{"formula": "CaCuO2", "sg": "P4/mmm", "xc": "r2SCAN", "phonon-limited in-plane resistivity ρ_ab at room temperature [uOhm cm]": 4.310, "c-axis resistivity due to electron-phonon scattering at room temperature [uOhm cm]": 264.8, "λ_e-ph": 0.116, "electron mean free path at room temperature [nm]": 31.68}
{"formula": "ScPt2In", "sg": "I-4m2", "xc": "r2SCAN", "phonon-limited in-plane resistivity ρ_ab at room temperature [uOhm cm]": 12.35, "c-axis resistivity due to electron-phonon scattering at room temperature [uOhm cm]": 20.68, "λ_e-ph": 0.260, "electron mean free path at room temperature [nm]": 11.20}
{"formula": "Hf2Zr3MoN6", "sg": "P-62m", "xc": "r2SCAN", "phonon-limited in-plane resistivity ρ_ab at room temperature [uOhm cm]": 87.24, "c-axis resistivity due to electron-phonon scattering at room temperature [uOhm cm]": 29.10, "λ_e-ph": 0.568, "electron mean free path at room temperature [nm]": 3.430}
{"formula": "HfZrGa", "sg": "P63/mmc", "xc": "r2SCAN", "phonon-limited in-plane resistivity ρ_ab at room temperature [uOhm cm]": 76.56, "c-axis resistivity due to electron-phonon scattering at room temperature [uOhm cm]": 29.12, "λ_e-ph": 0.713, "electron mean free path at room temperature [nm]": 2.415}
{"formula": "ZnTi5", "sg": "P-6m2", "case": "lattice fixed to that of MgTi5", "xc": "PBEsol", "phonon-limited in-plane resistivity ρ_ab at room temperature [uOhm cm]": 57.49, "c-axis resistivity due to electron-phonon scattering at room temperature [uOhm cm]": 143.1, "λ_e-ph": 0.548, "electron mean free path at room temperature [nm]": 2.373}
{"formula": "BaPtGa", "sg": "P6_3/mmc", "case": "lattice fixed to that of SrPtGa", "xc": "r2SCAN", "phonon-limited in-plane resistivity ρ_ab at room temperature [uOhm cm]": 24.49, "c-axis resistivity due to electron-phonon scattering at room temperature [uOhm cm]": 42.22, "λ_e-ph": 0.534, "electron mean free path at room temperature [nm]": 5.553}
{"formula": "Ca3Al4Zn2", "sg": "P-62m", "xc": "r2SCAN", "phonon-limited in-plane resistivity ρ_ab at room temperature [uOhm cm]": 32.82, "c-axis resistivity due to electron-phonon scattering at room temperature [uOhm cm]": 16.09, "λ_e-ph": 0.269, "electron mean free path at room temperature [nm]": 9.186}
{"formula": "Ta2AuAl", "sg": "P4/mmm", "xc": "r2SCAN", "remark": "doubtful", "phonon-limited in-plane resistivity ρ_ab at room temperature [uOhm cm]": 14.51}
{"formula": "TiAl5", "sg": "R-3c", "xc": "PBEsol", "phonon-limited in-plane resistivity ρ_ab at room temperature [uOhm cm]": 31.68, "c-axis resistivity due to electron-phonon scattering at room temperature [uOhm cm]": 51.36, "λ_e-ph": 0.419, "electron mean free path at room temperature [nm]": 4.878}
{"formula": "Zr2Cu4ZnAl", "sg": "P-3m1", "xc": "r2SCAN", "phonon-limited in-plane resistivity ρ_ab at room temperature [uOhm cm]": 22.69, "c-axis resistivity due to electron-phonon scattering at room temperature [uOhm cm]": 71.32, "λ_e-ph": 0.215, "electron mean free path at room temperature [nm]": 8.006}
{"formula": "SrPd2Zn", "sg": "R-3m", "xc": "r2SCAN", "phonon-limited in-plane resistivity ρ_ab at room temperature [uOhm cm]": 5.721, "c-axis resistivity due to electron-phonon scattering at room temperature [uOhm cm]": 15.89, "λ_e-ph": 0.176, "electron mean free path at room temperature [nm]": 22.77}
{"formula": "CaNi2Ga", "sg": "P63/mmc", "xc": "r2SCAN", "phonon-limited in-plane resistivity ρ_ab at room temperature [uOhm cm]": 9.923, "c-axis resistivity due to electron-phonon scattering at room temperature [uOhm cm]": 49.10, "λ_e-ph": 0.349, "electron mean free path at room temperature [nm]": 7.816}
{"formula": "LaRu2Ga3", "sg": "P6/mmm", "xc": "r2SCAN", "phonon-limited in-plane resistivity ρ_ab at room temperature [uOhm cm]": 84.28, "c-axis resistivity due to electron-phonon scattering at room temperature [uOhm cm]": 29.46, "λ_e-ph": 0.774, "electron mean free path at room temperature [nm]": 3.666}
{"formula": "HfMgB4", "sg": "P6/mmm", "case": "superlattice, 1/1 stacking", "xc": "PBEsol", "remark": "doubtful", "phonon-limited in-plane resistivity ρ_ab at room temperature [uOhm cm]": 7.639, "c-axis resistivity due to electron-phonon scattering at room temperature [uOhm cm]": 6.122, "λ_e-ph": 0.195}
{"formula": "TiPtZn", "sg": "P4mm", "xc": "r2SCAN", "phonon-limited in-plane resistivity ρ_ab at room temperature [uOhm cm]": 35.47, "c-axis resistivity due to electron-phonon scattering at room temperature [uOhm cm]": 52.03, "λ_e-ph": 0.604, "electron mean free path at room temperature [nm]": 3.609}
{"formula": "LaGaGe", "sg": "P6/mmm", "xc": "r2SCAN", "phonon-limited in-plane resistivity ρ_ab at room temperature [uOhm cm]": 52.42, "c-axis resistivity due to electron-phonon scattering at room temperature [uOhm cm]": 82.61, "λ_e-ph": 0.527, "electron mean free path at room temperature [nm]": 5.459}